First-principles data

## Al17N17Sc3 (P3m1, trigonal)
r²SCAN, from the optical spectrum results
Drude plasma energy ħω_p: 1.95 eV

## Ca8Pd (Fm-3m)
r²SCAN results
633 nm reflectivity contrast between light polarizations: 0 points
mean interband contribution to Im ε between 800 and 2500 nm: 23.3
average C_abs/V of a small sphere in water (λ = 700–1350 nm): 5.1 μm² per μm³
average C_abs/V of a small sphere in water (λ = 400–700 nm): 79.1 μm² per μm³

## Al3Ba (Cmcm, orthorhombic)
r²SCAN results
volume: 26.2 Å³ per atom

## Cs5SnP3 (P21/c)
r²SCAN+rVV10 results
ΔEf: -0.51 eV atom⁻¹

## Si4B12O13 (P-3m1)
r²SCAN results
mass per unit volume: 2.15 g/cc
E_hull (compound itself excluded from the hull): 161 meV atom⁻¹
atomisation energy per atom: 6.32 eV atom⁻¹

## AsCsO8TiW (P3, trigonal)
r²SCAN results
mass per unit volume: 4.39 g/cc
E_hull (compound itself excluded from the hull): 37 meV atom⁻¹
atomisation energy per atom: 5.55 eV atom⁻¹

## chalcopyrite CdSb2Si
HSE06 results
calculated smallest direct band-gap energy Eg,dir: 0.94 eV

## N3TaWZn (R3m, rhombohedral)
r²SCAN+rVV10 results
calculated band gap Eg: 0.00 eV

## Pt2SnS6 (P-3m1)
r²SCAN+rVV10 results
volume: 20.1 Å³ per atom

## MgSiTe5 (I-4)
r²SCAN+rVV10 with independent particles and HSE06's gap, where absorption reaches 1 per μm results
remark: by direct transitions alone, 0.09 eV above the indirect gap
threshold energy hν for an absorption coefficient of 1 per micron: 1.83 eV

## Bi2Sn2Sr (R-3m, rhombohedral)
r²SCAN results
magnetic moment per atom: 0.00 Bohr magnetons per atom

## KMo2O4 (P1, triclinic), temperature: 900, bands: hse06, carriers: electrons, doping: 19
strained cells' levels (r²SCAN, without spin-orbit coupling) results
electron DP constant: 1.5 eV

## BCoFe (Fmmm, orthorhombic), (311) facet
r²SCAN results
E_vac − EF: 4.94 eV

## Al2As5CuSi2 (P1, triclinic)
r²SCAN results
electronic part of the relative permittivity at the r²SCAN level: 11.54

## FN2Nb2O (Cmmm, orthorhombic)
r²SCAN results
spectral width of the transparent region above the lowest plasmon frequency: 0.13 eV
spectral width of the hyperbolic region: 0.47 eV
chroma C*: 13
L*: 46
a* (CIE 1976 L*a*b*): 0.00
b* value: -13

## CuO2Y (R-3m, rhombohedral), temperature: 300
Boltzmann equation in PET-MAD, on a structure that the potential relaxed and DFT didn't results
fractional contribution of the wave-like channel to κph at room temperature from the BTE using a machine-learning potential (MLP): 0.52 %
4ph share of the total scattering rate of heat-carrying phonons at room temperature (phonon BTE with an ML potential): 17.4 %
phonon mean free path at which the normalized cumulative κL reaches 0.5 (BTE with an MLFF, T = 300 K): 142.0 nm
a-axis lattice thermal conductivity at room temperature (BTE, machine-learned potential): 19.62 W m-1 K-1
b-axis lattice thermal conductivity at room temperature (machine-learned interatomic potential, phonon BTE): 19.62 W m-1 K-1
κL along c at room temperature (MLIP-BTE): 24.82 W m-1 K-1

## O16PbSn7 (Fmmm, orthorhombic)
r²SCAN+rVV10 results
magnetic moment per atom: 0.00 Bohr magnetons per atom

## Bi5Ge3O30Pd2Sb5 (C2, monoclinic)
HSE06 results
calculated band gap Eg: 2.63 eV

## CaSe (P63/mmc, hexagonal), (10-11) facet
r²SCAN results
surface formation energy: 0.73 J/m²

## CuLuSeTe (P3m1, trigonal), temperature: 300
Boltzmann equation in PET-MAD, on a structure that the potential relaxed and DFT didn't results
fractional contribution of the wave-like channel to κph at room temperature from the BTE using a machine-learning potential (MLP): 1.90 %
4ph share of the total scattering rate of heat-carrying phonons at room temperature (phonon BTE with an ML potential): 9.2 %
phonon mean free path at which the normalized cumulative κL reaches 0.5 (BTE with an MLFF, T = 300 K): 62.6 nm
a-axis lattice thermal conductivity at room temperature (BTE, machine-learned potential): 4.20 W m-1 K-1
b-axis lattice thermal conductivity at room temperature (machine-learned interatomic potential, phonon BTE): 4.20 W m-1 K-1
κL along c at room temperature (MLIP-BTE): 2.80 W m-1 K-1

## Bi2Se3 (Fddd, orthorhombic), (011) facet
r²SCAN+rVV10 results
surface formation energy: 0.38 J/m²

## AsIn2LiS2 (I-4m2, tetragonal), (100) facet
r²SCAN results
surface formation energy: 0.60 J/m²

## IrMo2O6 (P42/mnm, tetragonal)
SCAN results
remark: the magnetic order is undecided
largest atomic magnetic moment: 0.30 μB
saturation magnetic polarisation Js: 0.12 T
magnitude of the spin polarization at the Fermi level: 98 %
FM stabilisation energy against the most favourable competing order: 4 meV per magnetic atom

## Hf5PtS24Zr6 (P-31m, trigonal), temperature: 300
r²SCAN+rVV10 results
phonon thermal conductivity κph in the direction where it is highest, from the Boltzmann equation with r2SCAN at room temperature: 4.36 W m-1 K-1
average LTC at room temperature excluding isotope scattering, from r2SCAN Boltzmann transport calculations: 3.55 W m-1 K-1
τ_4ph⁻¹/τ_tot⁻¹ for heat-carrying modes (r2SCAN-BTE, T = 300 K): 7.4 %
phonon mean free path at 50% cumulative lattice thermal conductivity at room temperature (BTE, r2SCAN): 101.7 nm
BTE-calculated LTC along the a axis at room temperature using r2SCAN: 4.36 W m-1 K-1
BTE-calculated b-direction phonon thermal conductivity κph at room temperature in r2SCAN: 4.36 W m-1 K-1

## I2NbO (C2, monoclinic)
r²SCAN+D4 results
bulk modulus B: 25 GPa

## B6Fe4O13 (I-42m, tetragonal), temperature: 300
Boltzmann equation in r²SCAN+U results
remark: without scattering by spins
mean phonon thermal conductivity κph at room temperature calculated using r2SCAN with a Hubbard U correction: 4.40 W m-1 K-1
lowest directional κL at room temperature (r2SCAN+U, phonon BTE): 4.25 W m-1 K-1
ratio of maximum to minimum directional lattice thermal conductivity at room temperature from the Boltzmann transport equation with r2SCAN+U: 1.04

## FSbSe2Sn (C2/m, monoclinic)
HSE06+D3 results
calculated band gap Eg: 1.09 eV

## 3C-CSi (F-43m, cubic)
r²SCAN results
mass per unit volume: 3.22 g/cc
E_hull (compound itself excluded from the hull): -294 meV atom⁻¹
atomisation energy per atom: 6.44 eV atom⁻¹
experiment: density = 3.2 g/cm³ (β, powder), cohesive energy = 6.34 eV per atom (β (cubic))

## CHf2S2 (R-3m, rhombohedral)
HSE06+D3 results
calculated band gap Eg: 0.00 eV

## AlN (F-43m, cubic)
r²SCAN results
r2SCAN full-QHA average linear CTE at room temperature: 3.1 ppm/K
fraction of the positive contribution to thermal expansion canceled by modes with negative Grüneisen parameters at room temperature (r2SCAN): 1 %
experiment: AlN (wurtzite, P63mc): linear thermal expansion coefficient = 4.3 10⁻⁶/K (ceramic, 293 to 473 K, hot-pressed)

## Ni3PtZn4 (P4/mmm, tetragonal)
r²SCAN results
plasma energy ħω_p (r2SCAN): 6.42 eV
r2SCAN square-wire resistivity ρ (w = 8 nm, T = 300 K): 10.6 μΩ cm
r2SCAN electron-phonon resistivity at 77 K in the Ziman approximation: 0.68 μΩ cm
Drude transport lifetime τtr at room temperature: 29.5 fs
phonon-limited temperature coefficient of resistivity α (r2SCAN, 300 K): 0.358 % per K
resistivity anisotropy ρ_max/ρ_min (r2SCAN): 1.86

## GaInO6Te (P42nm, tetragonal), temperature: 300
r²SCAN results
phonon thermal conductivity κph in the direction where it is highest, from the Boltzmann equation with r2SCAN at room temperature: 14.19 W m-1 K-1
average LTC at room temperature excluding isotope scattering, from r2SCAN Boltzmann transport calculations: 13.67 W m-1 K-1
τ_4ph⁻¹/τ_tot⁻¹ for heat-carrying modes (r2SCAN-BTE, T = 300 K): 3.8 %
phonon mean free path at 50% cumulative lattice thermal conductivity at room temperature (BTE, r2SCAN): 51.2 nm
BTE-calculated LTC along the a axis at room temperature using r2SCAN: 13.21 W m-1 K-1
BTE-calculated b-direction phonon thermal conductivity κph at room temperature in r2SCAN: 13.21 W m-1 K-1